First-principles data

- 4H-SiC in P63mc, Al on Si's site next to O on C's site, in its lowest form at each charge: HSE06 (remark: not checked against measurements) relaxation volume (charge 0) 4.3 Å³, slope of the formation energy with tensile biaxial strain in the (001) plane (charge 0) -144 meV/%, slope of the formation energy with tensile strain under uniaxial stress along [100] (charge 0, minimum over orientations) -110 meV/%, slope of the formation energy with tensile strain under uniaxial stress along [100] (charge 0, maximum over orientations) 0 meV/%
- sapphire (aluminum oxide), selenium atom occupying an oxygen lattice site, ground-state configuration in each charge state: DD-r2SCAN (remark: not checked against measurements) relaxation volume (charge 0) 18.1 Å³, slope of the formation energy with tensile biaxial strain in the (001) plane (charge 0) -492 meV/%, slope of the formation energy with tensile strain under uniaxial stress along [100] (charge 0, minimum over orientations) -178 meV/%, slope of the formation energy with tensile strain under uniaxial stress along [100] (charge 0, maximum over orientations) -172 meV/%
- monoclinic hafnia in P21/c, no. 14, defect pair of a niobium atom occupying a hafnium lattice site and interstitial hydrogen, ground-state configuration in each charge state: HSE06 (remark: not checked against measurements) relaxation volume (charge -1, Fermi level at the valence band top) 0.9 Å³, relaxation volume (charge -1, Fermi level at the conduction band bottom) 0.9 Å³
- α-quartz silicon dioxide, defect pair of a gallium atom occupying a silicon lattice site and interstitial lithium, ground-state configuration in each charge state: DD-r2SCAN (remark: not checked against measurements) relaxation volume (charge +1, Fermi level at the valence band top) 12.9 Å³, relaxation volume (charge +1, Fermi level at the conduction band bottom) 33.6 Å³
- monoclinic ZrO2 in P21/c, La on Zr's site next to interstitial F, in its lowest form at each charge: HSE06 (remark: not checked against measurements) relaxation volume (charge -2, Fermi level at the valence band top) 15.0 Å³, relaxation volume (charge -2, Fermi level at the conduction band bottom) 16.1 Å³, slope of the formation energy with tensile biaxial strain in the (001) plane (charge -2, Fermi level at the valence band top) -273 meV/%, slope of the formation energy with tensile strain under uniaxial stress along [100] (charge -2, Fermi level at the valence band top) -105 meV/%